DFT results

Crystal	Symmetry	System	Theory	Remark	Result
Ti9N11	P4/mmm	-	r2SCAN meta-GGA	-	net magnetic moment μ 0.00 μ_B/atom
NbCl$_4$ (niobium tetrachloride)	I4/mmm	-	HSE06 hybrid DFT	-	calculated band-gap energy 1.41 eV
Ni$_2$GaSi$_2$ (001) surface	I4/mmm	no spin	r2SCAN meta-GGA	-	surface energy σ 0.70 J/m^2
HfZr$_2$O$_6$ (120) surface	Pca2$_1$	-	r2SCAN meta-GGA	-	surface energy σ 1.58 J/m^2
Ga$_2$S$_3$ (gallium(III) sulfide)	Iba2	-	DD-r²SCANH with spin-orbit coupling	-	minimum direct energy gap less the fundamental gap with the dielectric-dependent hybrid DD-r²SCANH 0.00 eV
ZnPdSe$_2$ (001) surface	P4$_2$/mmc	-	r2SCAN meta-GGA	may be polar	surface energy σ 1.37 J/m^2
NbVO5	P4/n	(001) surface	r2SCAN meta-GGA	-	surface energy σ 0.34 J/m^2
BeAl$_2$SiN$_4$	I$\bar{4}$	-	r2SCAN meta-GGA	-	bulk modulus B 222 GPa
BiZnO$_3$ (10$\bar{1}$4) surface	R3	-	r2SCAN meta-GGA	-	surface energy σ 0.59 J/m^2
CsCa8Ga9Ta2Si6TeO42	C2	-	r²SCANh	-	ΔE$_f$ -2.77 eV atom⁻¹
TlAgF$_2$	Pnma	no spin	r2SCAN meta-GGA	-	volumetric mass density 8.55 g/cm^3; atomisation energy per atom 3.17 eV atom⁻¹
ZnIn2As2Te	P3m1	-	r²SCAN+rVV10	-	volumetric mass density 5.62 g/cm^3; atomisation energy per atom 3.01 eV atom⁻¹
Pt$_9$Si$_2$As$_6$ (311) surface	Fm$\bar{3}$m	-	r²SCAN+rVV10	-	WF 4.88 eV
Pb5Hf4ZrO15	R3c	-	r2SCAN meta-GGA	-	G-modulus 62 GPa; E 152 GPa
Pt$_2$FeAl	Pmmn	-	r2SCAN meta-GGA	-	site magnetic moment (max.) 3.29 μ_B; saturation magnetisation μ_0M_s 0.00 T; absolute value of the spin polarization at E$_F$ 0.00 %; magnetic energy difference ΔE = E$_{other}$ − E$_{FM}$ (lowest-energy other order) -26 meV per magnetic atom
LiMg$_7$AlV$_6$O$_{15}$	P1	neutral Va$_{V}$	r²SCAN+U	-	vacancy-induced Δμ$_{tot}$ 1 μ_B
cubic barium calcium tungstate (110) surface	-	-	r2SCAN meta-GGA	-	valence band maximum below the vacuum level 5.29 eV
Pd5Ag4Al	Cmmm	(010) surface	the study of adsorption in HSE06 (starting from r²SCAN's structures)	-	HSE06 ΔE$_{ads}$(O) 2.64 eV
Lu$_2$Ti$_3$O$_7$S$_2$ (100) surface	Cmc2$_1$	-	r2SCAN meta-GGA	-	surface energy σ 0.35 J/m^2
Cu$_4$WO$_5$	P4/nmm	-	r²SCAN+U+rVV10	-	volumetric mass density 6.05 g/cm^3; E$_{compound}$ − E$_{competing}$ phases 158 meV atom⁻¹
Hf2TaSi2	P4/mbm	-	r2SCAN meta-GGA	-	volumetric mass density 11.54 g/cm^3; E$_{compound}$ − E$_{competing}$ phases -27 meV atom⁻¹; atomisation energy per atom 6.84 eV atom⁻¹; DOS(E$_F$) 0.31 per eV per atom
K$_2$PdSe$_2$	Immm	-	HSE06 hybrid DFT	-	calculated band-gap energy 1.65 eV
ordered LiGa$_{0.5}$Al$_{0.5}$Si$_2$As$_4$	P$\bar{4}$	-	r2SCAN meta-GGA	-	bulk modulus B 65 GPa
CaSn$_3$O$_7$	P$\bar{1}$	-	HSEsol	-	ΔE$_f$ -1.97 eV atom⁻¹